Simulation summary

triclinic In₆N₂PAs₃ in P1, neutral N vacancy (site 2 of 2), 24-atom cell, μi = μi(pure element); r2SCAN+SOC (remark: doubtful: it includes the strain energy of another functional's geometry); defect formation energy 0.56 eV